Task: estimate the r2SCAN result for Bi$_2$MgIrO$_6$ (P2$_1$/c).
Answer: theoretical energy gap for the semiconducting spin direction 1.92 eV

Q: What does r2SCAN give for Fe$_4$Pt$_5$ (I4/mmm)?
A: The R at λ = 450 nm is 62 %, the R at λ = 550 nm is 64 %, the R at λ = 633 nm is 65 % and the R at λ = 650 nm is 64 %.

Task: estimate the r2SCAN+rVV10 result for K2BaZn2Se4 (C2/m).
Answer: magnitude of the Ba quadrupole coupling constant 63.3 MHz, highest Ba NQR frequency 35.4 MHz, EFG V$_{zz}$ (Zn) -3.67 ×10²¹ V/m², zinc electric field gradient (EFG) asymmetry parameter 0.10, magnitude of the Zn quadrupole coupling constant 10.8 MHz and highest Zn NQR frequency 3.24 MHz

Task: estimate the r2SCAN+U+rVV10 result for NaAgMn$_2$Br$_6$ (R3).
Answer: E above hull 44 meV per atom and mass per unit volume 4.55 g cm⁻³

Q: What does r2SCAN give for BaBi$_2$Al$_2$O$_7$ (R32)?
A: The theoretical electronic band gap is 3.86 eV.

Task: estimate the r2SCAN+U result for ZnInTiF$_6$ (C2/c).
Answer: first-neighbor distance r(Ti–F) 1.98 Å, first-neighbor distance r(Zn–F) 2.02 Å and first-neighbor distance r(In–F) 2.75 Å

Q: What does r2SCAN+rVV10 give for TbTmGeCl$_2$ (P3m1)?
A: The average volume per atom is 25.6 Å³ per atom.

Q: What does r2SCAN give for PdCuSn$_4$ (I4/mcm)?
A: The plasma frequency is 5.28 eV, the root mean square (RMS) electron velocity on the Fermi surface is 8.10 ×10⁵ m/s, the bulk resistivity × electron mean free path is 15.1 ×10⁻¹⁶ Ω m², the lowest free-carrier plasma energy is 4.74 eV, the max. plasma freq. is 6.22 eV and the electrical resistivity times electron mean free path (ρ·λ) for transport along the best axis is 11.4 ×10⁻¹⁶ Ω m².

Task: estimate the r2SCAN result for scheelite-type YVO$_4$ (I4$_1$/a).
Answer: density-of-states mass of conduction electrons 4.9 m0, effective density of states for electrons at T = 300 K 2.7e+20 per cm³, ΔE to next CB 0.00 eV, effective mass of a hole (m*$_h$) 3.0 m0, hole DOS effective mass 5.9 m0 and 300 K effective density of valence-band states N$_V$ 3.6e+20 per cm³

Q: What does r2SCAN give for TiPd4Al5 (P4/mmm)?
A: The unscreened Drude plasma energy is 5.21 eV, the minimum unscreened plasma energy over polarizations is 4.88 eV, the lowest plasmon energy is 17.77 eV, the plasmonic figure of merit −ε′/ε″ at 633 nm is 0.62, the opaque-surface solar absorptance α$_{sol}$ is 36 % and the VLT (10 nm film) is 39 %.

Task: estimate the r2SCAN result for LaCuAl2 (Cmcm).
Answer: unscreened Drude plasma energy 4.34 eV, minimum unscreened plasma energy over polarizations 3.05 eV, lowest plasmon energy 12.88 eV, plasmonic figure of merit −ε′/ε″ at 633 nm 0.01, opaque-surface solar absorptance α$_{sol}$ 43 % and VLT (10 nm film) 28 %

Task: estimate the r2SCAN result for ScZrPd$_2$ (Fm$\bar{3}$m).
Answer: R at λ = 450 nm 24 %, R at λ = 550 nm 54 %, R at λ = 633 nm 62 % and R at λ = 650 nm 63 %

Task: estimate the r2SCAN result for Ca2Zn3Al5 (Ibam).
Answer: E$_f$ -0.31 eV atom⁻¹

Q: What does r2SCAN give for Sc$_4$Rh$_2$Ag (R$\bar{3}$m)?
A: The shear modulus is 32.8 GPa, the E-modulus is 89.1 GPa, the Poisson's ratio is 0.36, the mass per unit volume is 6.04 g cm⁻³, the incompressibility K is 105 GPa and the A$_U$ is 1.0.

Q: What does r2SCAN+rVV10 give for Ba$_4$In$_2$Te$_2$S$_5$ (P4/mbm)?
A: The Te 5s-band center vs. VBM (occupied states) is -10.19 eV, the Te 5p electron count per atom (filled states) is 4.6, the Te 5p-band center vs. VBM (occupied states) is -1.61 eV, the S 3p electron count per atom (filled states) is 5.2 and the S 3p-band center vs. VBM (occupied states) is -1.58 eV.

Q: What does r2SCAN give for BaSrRh2N2 (P-4m2)?
A: The magnitude of the Sr quadrupole coupling constant is 30.7 MHz, the highest Sr NQR frequency is 5.11 MHz, the EFG V$_{zz}$ (Rh) is -14.4 ×10²¹ V/m², the rhodium electric field gradient (EFG) asymmetry parameter is 0.09, the EFG V$_{zz}$ (N) is -4.86 ×10²¹ V/m² and the nitrogen electric field gradient (EFG) asymmetry parameter is 0.01.